Simulation summary

crystal & symmetry & case & theory & remark & lowest zone-center optical phonon frequency (negative if imaginary) [1/cm] \\
\hline
LuNiPd3In & R3m, rhombohedral & - & PET-OMat-S (machine-learned potential) & - & -47.81 \\
KIrTe2 & P-3m1, trigonal & - & SevenNet-0 (machine-learned potential) & - & 64.05 \\
Al2NP & R3m, rhombohedral & - & PET-MAD-S 1.6+D3(BJ) (machine-learned potential) & - & 165.9 \\
Ru2CoSi & F-43m, cubic & - & MACE-MPA-0 (machine-learned potential) & - & 109.3 \\
Ru4NiAl5 & C2/m, monoclinic & - & r²SCAN & - & 147.0 \\
MnCo7 & P-6m2, hexagonal & - & GGA-PBEsol & doubtful & 148.2 \\
C4F6 & R-3m & +2% biaxial strain in the (0001) plane & SevenNet-l3i5+D3(BJ) (machine-learned potential) & - & -41.48 \\
TaIr7 & Fm-3m, cubic & - & PET-OMat-S (machine-learned potential) & - & 94.87 \\